Computed values

Compound & System & Functional & Remark & Total cross section for ionization by electron impact at 15 eV [Å²] & Total cross section for ionization by electron impact at 20 eV [Å²] & Total cross section for ionization by electron impact at 30 eV [Å²] & Total cross section for ionization by electron impact at 50 eV [Å²] & Total cross section for ionization by electron impact at 70 eV [Å²] & Total cross section for ionization by electron impact at 100 eV [Å²] \\
\hline
gaseous SiF2Cl2 & name: dichlorodifluorosilane & binary-encounter-Bethe (BEB) theory on G0W0 levels//ωB97X-D3(BJ) & not checked against measurements & 0.542 & 2.56 & 6.05 & 9.33 & 10.3 & 10.4 \\
gaseous (SiF3)2O & name: hexafluorodisiloxane & binary-encounter-Bethe (BEB) theory on G0W0 levels//ωB97X-D3(BJ) & not checked against measurements & 0.00298 & 1.07 & 4.78 & 9.04 & 10.9 & 11.9 \\